Calculated properties

Calculations on the gas-phase dissociative electron attachment e⁻ + SeCl(NEtMe) → SeCl⁻ + NEtMe with B2GP-PLYP-D3(BJ)//ωB97X-D3(BJ) (remark: not checked against measurements) yield a thermodynamic threshold energy at 0 K of -0.03 eV. With LAK on r2SCAN geometries, we obtain for an In atom (bonded to 5 O; to 6 O without the defect; 3.22 Å from the defect) at interstitial H (charge -1; as H on metal; nearest metals In at 1.8 Å, In at 1.9 Å, Ga at 3.1 Å, In at 3.2 Å and In at 3.4 Å) in amorphous In-Ga oxide (In:Ga = 3:1) (remark: such values missed their lab check, which had only other elements; a learned potential made the glass; usually not the lowest form at this charge; includes a lasting rearrangement of the glass; the sign means little, as η is near 1) a C_Q(¹¹⁵In) of -165 MHz. Calculations on substitutional Zn at the Ta site 4.0 Å below the Al-terminated Al3Ta(110) surface with RPBE on rescaled rev-vdW-DF2 geometries (remark: the same calculation in rev-vdW-DF2 missed its lab check on pure metals) yield a Zn_Ta defect formation energy with chemical potentials from solid Zn and solid Ta of 1.76 eV. Calculations on an O atom (bonded to 2 Ga and 1 Zn; 3.07 Å from the defect) at an O vacancy holding two H (charge +2; as one H on metal and a hydroxyl; the missing O was bonded to 1 Ga and 3 Zn; nearest metals Zn at 1.8 Å, Zn at 1.9 Å, Zn at 2.7 Å, Ga at 3.1 Å and In at 3.4 Å) in glassy InGaZnO4 with LAK on r2SCAN geometries (remark: such values missed their lab check; a learned potential made the glass; the sign means little, as η is near 1) yield a ¹⁷O quadrupolar coupling constant C_Q of 4.21 MHz. With r2SCAN-D4/SMD//B3LYP-D4, we obtain for the reaction of HF with GeF3–SiH3 (model compound for SiGe) that cleaves the Ge–Si linkage in aqueous solution (3 further explicit waters, etchant at 1 mol/L, associative path) (remark: this method missed its lab check; the change with temperature is unreliable; ωB97M-V's barriers for Ge and SiGe are far above those from measured etch rates) a log10 of the pseudo-first-order Eyring rate constant per bond in s⁻¹ at 80 °C and 1 mol/L etchant of -10.9. Calculations on CH3CH2CH2* → CH3CHCH2* + H* on the Si-terminated tetragonal MoSi2(112) surface with r2SCAN+rVV10//rev-vdW-DF2 (remark: the same calculation in rev-vdW-DF2 missed its lab check; the barrier may be too low, as DFT didn't follow the whole path) yield a forward barrier Ea,fwd, referenced to the adsorbed reactant of 1.86 eV. With HSE06 (relaxed in HSE06) + transition-state theory with r2SCAN prefactors, we obtain for O-site vacancy in amorphous quaternary In–Ga–Zn–O, In:Ga:Zn = 2:3:1 (174-atom sample no. 3) (remark: a learned potential made the glass; not checked against measurements) a log10 defect diffusivity (cm²/s), 100 °C, EF at conduction band minimum, trapping at q = 0 of -20.6, a log10 defect diffusivity (cm²/s), 200 °C, EF at conduction band minimum, trapping at q = 0 of -16.8, a log10 defect diffusivity (cm²/s), 300 °C, EF at conduction band minimum, trapping at q = 0 of -14.4 and a log10 defect diffusivity (cm²/s), 400 °C, EF at conduction band minimum, trapping at q = 0 of -12.8. With RPBE//rev-vdW-DF2, we obtain for the elementary step CH3C(CH2)CH3* → CH3C(CH2)CH2* + H* on the Ru/Si-terminated (110) surface of RuSi in the CsCl structure type (remark: not checked against measurements) an energy change of the surface reaction, each species adsorbed on its own of 0.30 eV.